Computed values

formula; case; theory; Cr(3d) character of the attached electron's orbital at the anion's equilibrium geometry [%]; O(2p) character of the attached electron's orbital at the anion's equilibrium geometry [%]; F(2p) character of the attached electron's orbital at the anion's equilibrium geometry [%]; proportion of the added electron's orbital lying outside the occupied shells of the free atoms at the optimized anion geometry [%]; r.m.s. radius of the attached electron's orbital in the geometry-optimised anion [Å]
gaseous CrO2F2; name: difluorodioxochromium; ωB97M-V//ωB97X-D3(BJ); 60; 18; 14; 7; 1.2